Calculated properties

formula; space group; case; theory; average distance between the defect C atom and 2 neighboring O atoms [Å]
α-Al2O3; R-3c; C on Al's site next to Cl on O's site, charge 0, C1 symmetry; PBEsol at r2SCAN's lattice; 1.403
ZrHfO4; Pc; Ta_Hf-C_O pair, polar orthorhombic phase, alternating Hf and Zr (001) planes, +3 charge state, 3-fold coordinated O site, C1 symmetry; RPBE at r2SCAN's lattice; 1.505